Computed values

trigonal W₂C (P3̄1m), solute Pd atoms, rich limits set by the pure elements or spontaneous vacancies, ignoring other compounds by PBEsol on r2SCAN geometries (remark: not checked against measurements) -> activation energy for interstitial diffusion at equilibrium under W-rich conditions, referenced to the most stable site 4.70 eV, activation energy for interstitial diffusion at equilibrium under C-rich conditions, referenced to the most stable site 4.80 eV
orthorhombic Ni₂Si (Pnma), solute Cr atoms, rich limits set by the pure elements or spontaneous vacancies, ignoring other compounds by optB86b-vdW on r2SCAN geometries (remark: not checked against measurements) -> activation energy for interstitial diffusion at equilibrium under Ni-rich conditions, referenced to the most stable site 4.25 eV, activation energy for interstitial diffusion at equilibrium under Si-rich conditions, referenced to the most stable site 4.55 eV
cubic RuSi (Pm3̄m), solute Ir atoms, rich limits set by the pure elements or spontaneous vacancies, ignoring other compounds by PBEsol on r2SCAN geometries (remark: not checked against measurements) -> activation energy for interstitial diffusion at equilibrium under Ru-rich conditions, referenced to the most stable site 8.24 eV, activation energy for interstitial diffusion at equilibrium under Si-rich conditions, referenced to the most stable site 9.16 eV
VN (P-6m2), dissolved Cd, rich limits set by the pure elements or spontaneous vacancies, ignoring other compounds by RPBE on r2SCAN geometries (remark: not checked against measurements; a structure wasn't relaxed in its final electronic state) -> activation energy for interstitial diffusion at equilibrium under V-rich conditions, referenced to the most stable site 9.96 eV, activation energy for interstitial diffusion at equilibrium under N-rich conditions, referenced to the most stable site 11.90 eV
orthorhombic IrSi (Pnma), solute Mn atoms, rich limits set by the pure elements or spontaneous vacancies, ignoring other compounds by optB86b-vdW on r2SCAN geometries (remark: not checked against measurements) -> activation energy for interstitial diffusion at equilibrium under Ir-rich conditions, referenced to the most stable site 2.66 eV, activation energy for interstitial diffusion at equilibrium under Si-rich conditions, referenced to the most stable site 3.95 eV
orthorhombic Mo₂C (Pbcn), solute Pt atoms, rich limits set by the pure elements or spontaneous vacancies, ignoring other compounds by r2SCAN (remark: not checked against measurements; a lower, disordered structure isn't counted; this route is in doubt) -> activation energy for interstitial diffusion at equilibrium under Mo-rich conditions, referenced to the most stable site 4.80 eV, activation energy for interstitial diffusion at equilibrium under C-rich conditions, referenced to the most stable site 5.06 eV
hexagonal MoP (P6̄m2), solute Si atoms, rich limits set by the pure elements or spontaneous vacancies, ignoring other compounds by RPBE on r2SCAN geometries (remark: not checked against measurements) -> activation energy for interstitial diffusion at equilibrium under Mo-rich conditions, referenced to the most stable site 6.08 eV, activation energy for interstitial diffusion at equilibrium under P-rich conditions, referenced to the most stable site 4.82 eV
orthorhombic TiSi (Pnma), solute Re atoms, rich limits set by the pure elements or spontaneous vacancies, ignoring other compounds by r2SCAN (remark: not checked against measurements) -> activation energy for interstitial diffusion at equilibrium under Ti-rich conditions, referenced to the most stable site 5.45 eV, activation energy for interstitial diffusion at equilibrium under Si-rich conditions, referenced to the most stable site 6.06 eV
hexagonal WC (P6̄m2), solute Pd atoms, rich limits set by the pure elements or spontaneous vacancies, ignoring other compounds by optB86b-vdW on r2SCAN geometries (remark: not checked against measurements) -> activation energy for interstitial diffusion at equilibrium under W-rich conditions, referenced to the most stable site 9.28 eV, activation energy for interstitial diffusion at equilibrium under C-rich conditions, referenced to the most stable site 9.77 eV
tetragonal WSi₂ (I4/mmm), solute Ge atoms, rich limits set by the pure elements or spontaneous vacancies, ignoring other compounds by RPBE on r2SCAN geometries (remark: not checked against measurements; may not be converged with the cell's size; this route is in doubt) -> activation energy for interstitial diffusion at equilibrium under W-rich conditions, referenced to the most stable site 8.42 eV, activation energy for interstitial diffusion at equilibrium under Si-rich conditions, referenced to the most stable site 7.97 eV
hexagonal Ti (P6₃/mmc), solute Ir atoms by RPBE on r2SCAN geometries (remark: the same calculation in r2SCAN missed its lab check) -> activation energy for interstitial diffusion at equilibrium, referenced to the most stable site 1.80 eV
hexagonal ZrB₂ (P6/mmm), solute Ag atoms, rich limits set by the pure elements or spontaneous vacancies, ignoring other compounds by PBEsol on r2SCAN geometries (remark: not checked against measurements; may not be converged with the cell's size; this route is in doubt) -> activation energy for interstitial diffusion at equilibrium under Zr-rich conditions, referenced to the most stable site 9.52 eV, activation energy for interstitial diffusion at equilibrium under B-rich conditions, referenced to the most stable site 10.66 eV
IrO2 (P42/mnm), dissolved Os, rich limits set by the pure elements or spontaneous vacancies, ignoring other compounds by RPBE on r2SCAN geometries (remark: not checked against measurements; this route is in doubt) -> activation energy for interstitial diffusion at equilibrium under Ir-rich conditions, referenced to the most stable site 6.59 eV, activation energy for interstitial diffusion at equilibrium under O-rich conditions, referenced to the most stable site 8.42 eV
hexagonal HfB₂ (P6/mmm), solute Rh atoms, rich limits set by the pure elements or spontaneous vacancies, ignoring other compounds by RPBE on r2SCAN geometries (remark: not checked against measurements; may not be converged with the cell's size; this route is in doubt) -> activation energy for interstitial diffusion at equilibrium under Hf-rich conditions, referenced to the most stable site 8.13 eV, activation energy for interstitial diffusion at equilibrium under B-rich conditions, referenced to the most stable site 9.32 eV
tetragonal Ta₄N₅ (I4/m), solute Cd atoms, rich limits set by the pure elements or spontaneous vacancies, ignoring other compounds by PBEsol on r2SCAN geometries (remark: not checked against measurements; this route is in doubt) -> activation energy for interstitial diffusion at equilibrium under Ta-rich conditions, referenced to the most stable site 5.47 eV, activation energy for interstitial diffusion at equilibrium under N-rich conditions, referenced to the most stable site 6.33 eV
RhSi (Pnma), dissolved Ir, rich limits set by the pure elements or spontaneous vacancies, ignoring other compounds by RPBE on r2SCAN geometries (remark: not checked against measurements) -> activation energy for interstitial diffusion at equilibrium under Rh-rich conditions, referenced to the most stable site 3.69 eV, activation energy for interstitial diffusion at equilibrium under Si-rich conditions, referenced to the most stable site 5.27 eV